Computed values

TPSS gives MoWPt$_{2}$ intermetallic [#12] (remark: doubtful: it includes the strain energy of another functional's geometry) a ΔE$_{mix}$ vs. Pmma MoPt and Pmma WPt of -3.370 meV/atom.